Task: estimate the rev-vdW-DF2//r²SCAN+rVV10 result for the removal of one surface atom as H2O(g) on rearranged, initially bare monoclinic HfO2(001) surface at an adsorbed HF coverage of 17.1 nm⁻² (1.05 nm² surface cell) (remark: not checked against measurements; a rebuilt layer, which a real surface needn't reach; an upper bound).
Answer: energy required for removal at the least strongly held site found, any ligands being taken from the surface 0.77 eV

Task: estimate the r²SCAN+rVV10 result for the removal of one surface atom as AlCl(g) on Al(110) surface carrying 6.7 adsorbed chlorine atoms per nm², with no termination before adsorption (0.90 nm² surface cell) (remark: not checked against measurements; an upper bound).
Answer: energy required for removal at the least strongly held site found, any ligands being taken from the surface 2.55 eV

Task: estimate the RPBE//r²SCAN+rVV10 result for the removal of one surface atom as SiH4(g) on initially bare Si(111), with adatoms and rest atoms (2×2), after adsorbing 7.8 H per nm² (1.53 nm² cell) (remark: not checked against measurements; a rebuilt layer, which a real surface needn't reach; an upper bound).
Answer: energy required for removal at the least strongly held site found, any ligands being taken from the surface 2.92 eV

Q: What does rev-vdW-DF2//r²SCAN+rVV10 give for the removal of one surface atom as GeH4(g) on initially bare Ge(100), with buckled dimers (p(2×2)), after adsorbing 6.3 H per nm² (1.28 nm² cell) (remark: not checked against measurements; an upper bound)?
A: The energy required for removal at the least strongly held site found, any ligands being taken from the surface is 3.40 eV.

Task: estimate the RPBE//r²SCAN+rVV10 result for the removal of one surface atom as H2O(g) on α-cristobalite SiO2(101) with 4.9 × 10^14 cm⁻² single silanols, after adsorbing 0.6 × 10^14 cm⁻² HCl (1.63 nm² surface cell) (remark: not checked against measurements; an upper bound).
Answer: energy required for removal at the least strongly held site found, any ligands being taken from the surface 0.35 eV

Q: What does rev-vdW-DF2//r²SCAN+rVV10 give for the removal of one surface atom as Ni(g) on initially bare NiAl(110), after adsorbing 13.0 Br per nm² (0.92 nm² cell) (remark: not checked against measurements; a rebuilt layer, which a real surface needn't reach; an upper bound)?
A: The energy required for removal at the least strongly held site found, any ligands being taken from the surface is 5.30 eV.

Q: What does rev-vdW-DF2//r²SCAN+rVV10 give for the removal of one surface atom as Ti(g) on initially pristine TiN (100), with 8.4 N per nm² replaced by O (0.71 nm² surface cell) (remark: not checked against measurements; an upper bound)?
A: The energy required for removal at the least strongly held site found, any ligands being taken from the surface is 6.81 eV.

Q: What does r²SCAN+rVV10 give for the removal of one surface atom as CuH(g) on Cu(111) surface carrying 1.5 adsorbed hydrogen atoms per nm², with no termination before adsorption (0.66 nm² surface cell) (remark: not checked against measurements; an upper bound)?
A: The energy required for removal at the least strongly held site found, any ligands being taken from the surface is 4.80 eV.

Q: What does rev-vdW-DF2//r²SCAN+rVV10 give for the removal of one surface atom as H2O(g) on hydroxylated β-Ga2O3(010) surface (initially 5.8 terminal OH nm⁻² and 5.8 bridging OH nm⁻²) at an adsorbed HF coverage of 4.4 nm⁻² (1.37 nm² surface cell) (remark: not checked against measurements; an upper bound)?
A: The energy required for removal at the least strongly held site found, any ligands being taken from the surface is 0.89 eV.

Q: What does RPBE//r²SCAN+rVV10 give for the removal of one surface atom as H2O(g) on rearranged fluorinated m-ZrO2(-111) with surface F, after HF adsorption to a coverage of 1.5 nm⁻² (1.33 nm² surface cell) (remark: not checked against measurements; an upper bound)?
A: The energy required for removal at the least strongly held site found, any ligands being taken from the surface is 0.87 eV.

Q: What does HSE06//r²SCAN+rVV10 give for the removal of one surface atom as H2O(g) on F-terminated rutile SnO2(110) (terminal fluorine 4.7 nm⁻², bridging fluorine 4.7 nm⁻²) with HF then adsorbed at a coverage of 3.1 nm⁻² (1.29 nm² surface cell) (remark: not checked against measurements; a rebuilt layer, which a real surface needn't reach; an upper bound; sensitive to the slab's thickness)?
A: The energy required for removal at the least strongly held site found, any ligands being taken from the surface is 1.99 eV.

Task: estimate the r²SCAN+rVV10 result for the removal of one surface atom as AlBr3(g) on Br/RuAl(110) with 12.0 Br atoms nm⁻² adsorbed on the originally clean surface (1.00 nm² surface cell) (remark: not checked against measurements; a rebuilt layer, which a real surface needn't reach; an upper bound; r2SCAN+rVV10's magnetism here may be an artefact).
Answer: energy required for removal at the least strongly held site found, any ligands being taken from the surface 0.99 eV